DFT results

Formula, Space group, Case, Theory, Remark, Result, observed
δ′-NbN, P63/mmc, -, PBE, -, unit cell dimension a 2.982 Å; c 5.564 Å, "a = 2.968, c = 5.535 Å (δ (NbN II), hexagonal, X-ray powder diffraction)"
InBPAs, P3m1, "(112̄0)-oriented surface, thickness t = 7.4 Å", PET-OMat-S (machine-learned potential), -, γ_surf 0.23 J m-2, -
ordered Ga₀.₈Al₀.₂As, R3m, -, PBE0@PBE, -, computed widest gap in the density of states around E_F 1.706 eV; computed occupied-unoccupied gap 1.706 eV, "Ga0.8Al0.2As (alloy, F-43m): band gap = 1.76 eV (film, low temperature, -400 mV bias, photocurrent onset)"
Ba₂CuO₂Te, P4/mmm, "point defect In(Cu), 1 out of 4", PBE, doubtful, DOS near E_F (about ±0.4 eV) 0.146 states/eV per atom, -
RbBiTe2, P63/mmc, "neutral Rb interstitial, 32-atom cell, from the pure elements", PBEsol, doubtful, energy of formation 0.62 eV, -
BaPbSr2Hf4O12, P4/mmm, -, PBE, doubtful: the cell and its end members may not have kept one structure, "E_mix (ref. BaSrHf₂O₆ and PbSrHf₂O₆, both P4/mmm) -0.390 meV per atom", -
Ti₄CN₃, P4/mmm, "(110)-oriented surface, thickness t = 4.2 Å", PBEsol, -, DOS near E_F (about ±0.2 eV) 0.477 states/eV per atom, -
HfSeTe, P3m1, "2D slab, number of layers: 2", PBE+D3(BJ), -, nearest-neighbor distance averaged over all atoms 2.737 Å; vertical height h between the lowest and highest atoms 9.840 Å; average spacing between adjacent layers 6.595 Å, -
InGaAlAs3, P3m1, "(11-20) surface, 4.2 Å film", HSE06, -, computed band gap 2.41 eV, -
Si2CGe, Cm, "neutral Si-on-C antisite (site 3 of 3), 36-atom cell", LDA, -, mean radial shift ⟨Δr⟩ of the defect's first neighbours (negative if inward) 0.288 Å; largest atomic shift in the host crystal 0.349 Å, -
zirconium nitride, P6₃/mmc, "(101̄0)-oriented surface, thickness t = 11.0 Å", PBEsol, -, WF 4.01 eV, ZrN (Fm-3m): work function = 3.9 eV
InAlAsSb, P3m1, "point defect Vac(As)×, pure-element reservoirs, 36-atom supercell", LAK, doubtful: it includes the strain energy of another functional's geometry, energy of formation 1.79 eV, -